Simulation summary

At the PBEsol, harmonic level, Al₂RbF₇ [No. 123] shows a lowest zone-centre optic phonon wavenumber calculated with PBEsol (negative when imaginary) of 69 cm⁻¹, a GGA-PBEsol frequency of the top Gamma-point phonon excluding the LO shift of 703 cm⁻¹, a min ωph(q) over cell-doubling q (PBEsol, < 0 if imaginary) of -57 cm⁻¹, a most negative imaginary-mode wavenumber calculated with the PBEsol functional (0 if none) of -57 cm⁻¹ and an ω_max (PBEsol phonons) of 778 cm⁻¹.

According to PBEsol, harmonic, NdZrAs [P4/nmm] has a lowest zone-centre optic phonon wavenumber calculated with PBEsol (negative when imaginary) of 93 cm⁻¹, a GGA-PBEsol frequency of the top Gamma-point phonon excluding the LO shift of 252 cm⁻¹, a min ωph(q) over cell-doubling q (PBEsol, < 0 if imaginary) of 41 cm⁻¹, a most negative imaginary-mode wavenumber calculated with the PBEsol functional (0 if none) of 0 cm⁻¹, an ω_max (PBEsol phonons) of 253 cm⁻¹ and a PBEsol mean phonon frequency ⟨ω⟩ of 142 cm⁻¹.